DFT results

| crystal | case | theory | remark | result |
|---|---|---|---|---|
| regular As-As bond + 2 H, near the Al$_{2}$O$_{3}$/GaAs(001) interface, As-terminated | 1.0 Å into the GaAs from interface 1, the upper As-terminated (001) face of GaAs against Al2O3 | r2SCAN meta-GGA | one site in one model; one charge is only metastable; the passivant doesn't stay bonded at the defect; the defect moves or rebonds away from this site; its depth differs with its charge; the same calculation in HSE06 missed its lab check | (+2/+1) charge transition level above the VBM of GaAs -2.06 eV |
| oxygen vacancy near the HfO$_{2}$/GaAs(110) interface | 5.4 Å into the amorphous HfO2 from interface 1, the upper (110) face of GaAs against HfO2, at a site bonded to 3 Hf | r2SCAN meta-GGA | one site in one model; a metastable level in HSE06; the glass itself may hold the carrier; not converged with the cell's size; a lower structure may be missing; the same calculation in HSE06 missed its lab check | (+2/+1) charge transition level above the VBM of GaAs 0.85 eV |
| an As vacancy near the interface of pseudomorphic Al0.25Ga0.75As on GaAs(001) | 3.5 Å into the GaAs from interface 1, at a site bonded to 4 Ga | TASK | one site in one model; a metastable level in HSE06; the defect moves or rebonds away from this site; not converged with the cell's size; the same calculation in HSE06 missed its lab check | (-1/-2) charge transition level above the VBM of GaAs 1.00 eV; (-2/-3) charge transition level above the VBM of GaAs 0.57 eV |